gas-phase ligand exchange between WO2Cl2 and SiH2Cl2 to form WH(O)2Cl and SiHCl3 by ωB97M-V//ωB97X-D3(BJ) (remark: not checked against measurements) => heat of reaction ΔH at 298 K 27.6 kJ/mol, ΔG$_{rxn}$ (100 °C, 1 bar) 25.9 kJ/mol, ΔG$_{rxn}$ (200 °C, 1 bar) 25.4 kJ/mol, ΔG$_{rxn}$ (300 °C, 1 bar) 24.8 kJ/mol, ΔG$_{rxn}$ (400 °C, 1 bar) 24.2 kJ/mol
gas-phase ligand exchange Ni(CH2CHCH2)Cp + SiH2I2 → NiCpI + SiH2ICH2CHCH2 by CCSD(T)//ωB97X-D3(BJ) (remark: not checked against measurements; a large T1 diagnostic) => heat of reaction ΔH at 298 K 25.8 kJ/mol
reaction of W(NH$_2$)$_2$F$_4$ with NH$_3$ to form W(NH$_2$)$_3$F$_3$ and HF in the gas phase by ωB97M-V//ωB97X-D3(BJ) (remark: this method missed its lab check on transition metals' reaction enthalpies) => heat of reaction ΔH at 298 K 46.8 kJ/mol, ΔG$_{rxn}$ (100 °C, 1 bar) 53.3 kJ/mol, ΔG$_{rxn}$ (200 °C, 1 bar) 54.6 kJ/mol, ΔG$_{rxn}$ (300 °C, 1 bar) 55.7 kJ/mol, ΔG$_{rxn}$ (400 °C, 1 bar) 56.6 kJ/mol
the gas-phase protolysis Ta(CH3)3Cl2 + CH3OH → Ta(CH3O)(CH3)3Cl + HCl by r2SCAN-D4//ωB97X-D3(BJ) (remark: the same calculation in ωB97M-V missed its lab check on transition metals' reaction enthalpies) => heat of reaction ΔH at 298 K -16.2 kJ/mol
reaction of GaH(CH$_3$)$_2$ with H$_2$ to form GaH$_2$(CH$_3$) and CH$_4$ in the gas phase by CCSD(T)//ωB97X-D3(BJ) => heat of reaction ΔH at 298 K -20.8 kJ/mol
gas-phase ligand-exchange reaction MoH$_2$(O)Cl$_2$ + AlH$_3$ → MoH$_3$(O)Cl + AlH$_2$Cl by CCSD(T)//ωB97X-D3(BJ) (remark: not checked against measurements) => heat of reaction ΔH at 298 K -77.9 kJ/mol
the gas-phase silylation NbBr5 + SiHCl3 → Nb(SiCl3)Br4 + HBr by ωB97M-V//ωB97X-D3(BJ) (remark: not checked against measurements; an atom bridges the metal and another atom in the product) => heat of reaction ΔH at 298 K 85.8 kJ/mol, ΔG$_{rxn}$ (100 °C, 1 bar) 93.5 kJ/mol, ΔG$_{rxn}$ (200 °C, 1 bar) 96.3 kJ/mol, ΔG$_{rxn}$ (300 °C, 1 bar) 99.0 kJ/mol, ΔG$_{rxn}$ (400 °C, 1 bar) 101.7 kJ/mol
the gas-phase protolysis Ta(CH3)3Cl2 + N2H4 → Ta(NH2NH)(CH3)2Cl2 + CH4 by ωB97M-V//ωB97X-D3(BJ) (remark: this method missed its lab check on transition metals' reaction enthalpies) => heat of reaction ΔH at 298 K -156.6 kJ/mol, ΔG$_{rxn}$ (100 °C, 1 bar) -144.0 kJ/mol, ΔG$_{rxn}$ (200 °C, 1 bar) -141.4 kJ/mol, ΔG$_{rxn}$ (300 °C, 1 bar) -138.9 kJ/mol, ΔG$_{rxn}$ (400 °C, 1 bar) -136.5 kJ/mol